First-principles data

Compound	Case	Theory	Remark	Result
surface reaction MoO2Br2(ads) + Al(ads) → MoO2Br(ads) + AlBr(ads) on Mo(111)	-	optB88-vdW//rev-vdW-DF2	the same calculation in rev-vdW-DF2 missed its lab check	activation barrier from the separately adsorbed reactants 0.77 eV
surface reaction Me-amd(ads) + NH3(ads) → HMe-amd(ads) + NH2(ads) on Ru(0001)	HMe-amd: N,N'-dimethylacetamidine, Me-amd: N,N'-dimethylacetamidinate	optB88-vdW//rev-vdW-DF2	the same calculation in rev-vdW-DF2 missed its lab check	activation barrier from the separately adsorbed reactants 0.78 eV
surface reaction Rh(CH2CHCHCH2)(ads) + O(ads) → Rh(CH2CHCCH2)(ads) + OH(ads) on Rh(211)	-	r2SCAN+rVV10//rev-vdW-DF2	the same calculation in rev-vdW-DF2 missed its lab check; the slab's lower magnetic state isn't used	activation barrier from the separately adsorbed reactants 1.69 eV
Langmuir–Hinshelwood step NH3* + F* → NH2* + HF* on the (111) surface of Ir precovered with 13.6 F per nm²	surface cell area 1.03 nm²	optB88-vdW//rev-vdW-DF2	the same calculation in rev-vdW-DF2 missed its lab check on clean surfaces' barriers; only an estimate, as no saddle converged	activation barrier from the separately adsorbed reactants 1.24 eV; energy of the transition state less that on the clean surface, both relative to the gas -1.31 eV